According to r²SCAN+rVV10, Ca/Hf co-doped zinc-blende Al<sub>0.67</sub>Sc<sub>0.33</sub>N (4.17% Ca and 4.17% Hf, as fractions of cation sites) (stress-free, Al<sub>28</sub>Sc<sub>16</sub>Hf<sub>2</sub>Ca<sub>2</sub>N<sub>48</sub> SQS supercell, one configuration) has a cell volume per cation of 24.15 Å³. According to r²SCAN+rVV10, antipolar Pbca ZrO<sub>2</sub> co-doped with 3.12% Al on the cation sublattice and 1.56% Cl on the anion sublattice (stress-free, Zr<sub>31</sub>AlO<sub>63</sub>Cl SQS supercell, one configuration) has a cell volume per cation of 33.75 Å³.